At the r2SCAN+rVV10 level, the removal of one surface atom as SiH4(g) on Si(111) slab with H surface coverage of 10.4 atoms per square nanometre, built from the bare (2×2) surface with adatoms and rest atoms (periodic surface cell, 1.53 nm² in area) (remark: not checked against measurements; a rebuilt layer, which a real surface needn't reach; an upper bound) shows a ΔE_rem (minimum over sites found, any ligands supplied by the surface) of 2.52 eV.

At the rev-vdW-DF2//r2SCAN+rVV10 level, the removal of one surface atom as SiCl(g) on dimerized Si₀.₅Ge₀.₅(100) (2×1) with one Cl at each end of every dimer, after O adsorption at an areal density of 0.8 atoms per nm² (periodic surface cell, 1.23 nm² in area) (remark: not checked against measurements; a rebuilt layer, which a real surface needn't reach; an upper bound; one random arrangement of the alloy) shows a ΔE_rem (minimum over sites found, any ligands supplied by the surface) of 5.05 eV.

According to r2SCAN+rVV10, the removal of one surface atom as AlF(g) on initially bare Al(110), after adsorbing 2.2 F per nm² (0.90 nm² cell) (remark: not checked against measurements; an upper bound) has a ΔE_rem (minimum over sites found, any ligands supplied by the surface) of 2.38 eV.

At the RPBE//r2SCAN+rVV10 level, the removal of one surface atom as Cu(g) on initially bare Cu(111), after adsorbing 1.5 N per nm² (0.66 nm² cell) (remark: not checked against measurements; an upper bound) shows a ΔE_rem (minimum over sites found, any ligands supplied by the surface) of 3.71 eV.

According to RPBE//r2SCAN+rVV10, the removal of one surface atom as HfF4(g) on hydroxylated monoclinic HfO₂(1̄11) with 2.3 terminal and 2.3 bridging OH per nm², after adsorption of 3.1 HF per nm² (periodic surface cell, 1.31 nm² in area) (remark: not checked against measurements; an upper bound) has a ΔE_rem (minimum over sites found, any ligands supplied by the surface) of 4.31 eV.